Simulation summary

amorphous phase of AlN, reaction Al-N + H2 → Al-H + H-N of one molecule with one Al-N bond, one site picked for a low TS, d(Al–N) = 2.04 Å, CN(attacked Al) = 4 N, CN(leaving N) = 4 Al, ∠Al–N–Al = 87°, 114°, 116° to the bond / r²SCAN+rVV10 (remark: not checked against measurements; a learned potential made the glass; the search is unsure in glasses with a metal) / encounter complex energy relative to the infinitely separated molecule and glass: 0.42 eV
amorphous TiO2, reaction Ti-O + H2 → Ti-H + H-O of one molecule with one Ti-O bond, at one 1.82 Å bond picked for a low product, with the attacked Ti bonded to 5 O, and the leaving O to 2 Ti at an angle of 146° to the bond / r²SCAN on r²SCAN+rVV10 geometries (remark: not checked against measurements; a learned potential made the glass; other bonds change too; the search is unsure in glasses with a metal) / encounter complex energy relative to the infinitely separated molecule and glass: 0.81 eV
amorphous phase of Al2SiO5, reaction Al-O + HF → Al-F + H-O of one molecule with one Al-O bond, one representative bond, d(Al–O) = 1.75 Å, forming ∠Al–O–Al = 93° and 146°, attacked Al bound to 4 O, leaving O to 3 Al / PBE0-D3(BJ) on r²SCAN+rVV10 geometries (remark: not checked against measurements; a learned potential made the glass; the search is unsure in glasses with a metal) / encounter complex energy relative to the infinitely separated molecule and glass: -0.53 eV
amorphous phase of Ta2O5, reaction Ta-O + H2 → Ta-H + H-O of one molecule with one Ta-O bond, single typical site: bond length 1.95 Å, Ta under attack with 6 O neighbors, departing O with 2 Ta neighbors and a bond angle of 145° / PBE0-D3(BJ) on r²SCAN+rVV10 geometries (remark: not checked against measurements; a learned potential made the glass; the search is unsure in glasses with a metal) / encounter complex energy relative to the infinitely separated molecule and glass: 0.69 eV
phosphosilicate glass (PSG) with P:Si = 1:8 (Si32P4O74 model), reaction P-O + HF → P-F + H-O of one molecule with one P-O bond, single representative site, bond length 1.56 Å, bond angle 143° at the leaving O, nearest neighbors 4 O for the attacked P and 1 P and 1 Si for the leaving O / rev-vdW-DF2 on r²SCAN+rVV10 geometries (remark: not checked against measurements; the glass is a bond-switching model) / encounter complex energy relative to the infinitely separated molecule and glass: -0.54 eV
hydrogenated a-SiC containing 42 atom % H (Si40C44H60 supercell), reaction Si-Si + HF → Si-F + H-Si of one molecule with one Si-Si bond, local geometry of one site picked for a low-lying saddle point: 2.47 Å bond from the attacked Si (bound to 3 C, 1 Si) to the leaving Si (bound to 3 C, 1 Si, angles to the bond 101°, 110° and 119°) / PBE0-D3(BJ) on r²SCAN+rVV10 geometries (remark: not checked against measurements; the glass is a bond-switching model) / encounter complex energy relative to the infinitely separated molecule and glass: 0.32 eV
densified glassy SiO2, reaction Si-O + H2O → Si-OH + H-O of one molecule with one Si-O bond, single site chosen for a low-energy product: bond length 1.64 Å, Si under attack with 4 O neighbors, departing O with 2 Si neighbors and a bond angle of 123° / PBE0-D3(BJ) on r²SCAN+rVV10 geometries (remark: not checked against measurements; the glass is a bond-switching model) / encounter complex energy relative to the infinitely separated molecule and glass: 0.02 eV
a-SiN:H ([H] = 20 at.%, cell composition Si44N62H26), reaction Si-H + H2S → Si-SH + H2 of one molecule with one Si-H bond, at one 1.47 Å Si–H bond selected for a low transition-state energy, attacked Si coordinated by 1 H and 3 N, leaving H by 1 Si / r²SCAN+rVV10 (remark: not checked against measurements; the glass is a bond-switching model) / encounter complex energy relative to the infinitely separated molecule and glass: -0.74 eV
amorphous phase of Hf2Si2O5N2, reaction Hf-N + NH3 → Hf-NH2 + H-N of one molecule with one Hf-N bond, a 2 Å bond chosen as representative, with 5 O and 1 N on the attacked Hf and 2 Si and 1 Hf on the leaving N, whose other bonds make 100° and 139° with it / PBE0-D3(BJ) on r²SCAN+rVV10 geometries (remark: not checked against measurements; a learned potential made the glass; other bonds change too; the search is unsure in glasses with a metal) / encounter complex energy relative to the infinitely separated molecule and glass: 0.23 eV
boron-doped amorphous silica (4 B per 15 Si, Si30B8O72 supercell), reaction B-O + H2O → B-OH + H-O of one molecule with one B-O bond, single representative site, bond length 1.37 Å, bond angle 130° at the leaving O, nearest neighbors 3 O for the attacked B and 1 B and 1 Si for the leaving O / r²SCAN+rVV10 (remark: not checked against measurements; the glass is a bond-switching model; other bonds change too) / encounter complex energy relative to the infinitely separated molecule and glass: -0.56 eV
amorphous SiBCN with 8 at.% H (Si28B24N54C8H10 model), reaction B-N + NH3 → B-NH2 + H-N of one molecule with one B-N bond, attack on the B of one BN3 unit, at a 1.51 Å bond selected for a low-lying product, leaving N shared by 1 B and 2 Si at 96° and 105° to that bond / PBE0-D3(BJ) on r²SCAN+rVV10 geometries (remark: not checked against measurements; the glass is a bond-switching model; this glass's gap and easiest reactions may be those of defects) / encounter complex energy relative to the infinitely separated molecule and glass: -0.64 eV
porous carbon-doped oxide (SiCOH) with a methyl-to-silicon ratio of 2:3 (Si27C18O45H54 supercell), reaction Si-O + HBr → Si-Br + H-O of one molecule with one Si-O bond, attack on Si bonded to 3 O and 1 C, cleaving one typical 1.62 Å bond to O that bridges 2 Si at 141° / rev-vdW-DF2 on r²SCAN+rVV10 geometries (remark: not checked against measurements; the glass is a bond-switching model) / encounter complex energy relative to the infinitely separated molecule and glass: -0.34 eV